DFT results

fcc Rh(111) / 1 atomic plane of rock-salt TiN(001) / fcc Rh(111) junction, bottom-to-top order, 16:11:16 commensurate interface supercell (surface cells per layer), max. strain 1.6%, layer-to-layer twist of close-packed rows 4°, then 4°, top electrode twinned with respect to the bottom one | r²SCAN (remark: an idealized interface) | areal Bader charge density of the bottom Rh -2.1 e/nm² | net Bader charge of the TiN normalised by interface area 3.7 e/nm² | top Rh net Bader charge per unit interface area -1.5 e/nm²